gas-phase reaction AuMe(SMe2) → AuMe + Me2S | r²SCAN-D4//PBE0-D3(BJ) (remark: this method missed its lab check) | bond-breaking enthalpy at 298 K 138.0 kJ mol⁻¹
gas-phase ion-pair formation e⁻ + Sn(OH)(dmap) → Sn(OH)⁻ + dmap⁺ (rearranged) + e⁻, dmap: 1-dimethylamino-2-propoxo | r²SCAN-D4//ωB97X-D3(BJ) (remark: not checked against measurements) | thermochemical threshold Eth(0 K) 8.05 eV
monoclinic HfO2, substitutional lithium on the hafnium site (Li_Hf), charge -3 | HSE06 (remark: rough, as an atom is too loosely held to be harmonic) | radial force constant of the shortest Li–O pair 1.5 eV/Å² | k_stretch(Li–O) for the 2nd closest O atom to Li 0.5 eV/Å² | Li–O stretching force constant for the 3rd nearest O atom -0.5 eV/Å² | bond-stretching force constant k between Li and its 4th closest O atom -1.1 eV/Å² | bond-stretching force constant k between Li and its 5th closest O atom -1.1 eV/Å² | bond-stretching force constant k between Li and its 6th closest O atom -1.0 eV/Å²
an O vacancy near the interface of amorphous Al2O3 on β-Ga2O3(-201), 4.4 Å into the amorphous Al2O3 from interface 2, at a site bonded to 3 Al, Fermi level at the VBM of β-Ga2O3, against O2 molecules | HISS (remark: one site in one model; not checked against measurements) | E^f (q = +1) 1.64 eV | E^f (q = 0) 7.09 eV
Sn-doped anatase TiO2 (1 Sn replacing Ti per 16 f.u.), stress-free, space group P-4m2, the ideal anatase cell's axes a ≤ b | LDA (remark: the same calculation in r2SCAN+rVV10 missed its lab check) | soft TO mode frequency for E ∥ a 243 cm⁻¹ | soft-mode frequency (E ∥ b) 243 cm⁻¹ | wavenumber of the soft transverse optical phonon polarised along c 334 cm⁻¹ | a-axis soft-mode contribution normalized to the a-axis ionic dielectric constant 0.60 | relative contribution of the soft mode to the lattice dielectric constant along b 0.60 | fractional soft-mode contribution to ε_ion along c 0.66
gas-phase transition state leading from MoCl5 + Si(OCH3)(OSiH3)3 to Mo(CH3O)Cl4 + SiCl(OSiH3)3, doublet path; second reactant: a molecular model of a methoxy group; surface modeled: silica | ωB97X-D3(BJ) | d(Mo–Cl) of the breaking bond 2.48 Å | Mayer bond order for the Mo-Cl bond being cleaved 0.61 | d(Si–O) of the breaking bond 1.88 Å | Mayer bond order for the Si-O bond being cleaved 0.59 | length of the forming Mo–O bond 1.98 Å | Mayer bond order of the incipient Mo···O bond 0.56
a-MoO3 with 4.1 OH/nm² (Mo native oxide model), reaction Mo(cht)(CO)3 → Mo(cht)(CO)2* + CO (Mo(cht)(CO)3 = tricarbonyl(cycloheptatriene)molybdenum), 1.46 nm² cell | rev-vdW-DF2//r²SCAN+rVV10 (remark: r2SCAN+rVV10 missed its lab check on barriers; an electron probably moves on adsorption; from a constrained structure, not a true saddle; one patch of a glass that a learned potential made) | activation barrier relative to the adsorbed state 0.41 eV
non-crystalline In–Ga–Zn oxide with [In]:[Ga]:[Zn] = 2:3:1, Zn atom (bonded to 4 O at 1.94 to 2.05 Å), defect-free, quenched sample 1 | r²SCAN (remark: such values missed their lab check; a learned potential made the glass) | C_Q(⁶⁷Zn) 30.3 MHz | quadrupolar asymmetry parameter ηQ 0.52